Simulation summary

Formula & Symmetry & Case & Functional & Density of states within about 0.4 eV of the Fermi level [states/eV per atom] \\
\hline
triclinic HfTa2Nb5N8 & P1 & neutral N vacancy (site 1 of 8), simulation box of 32 atoms & PBEsol & 0.284 \\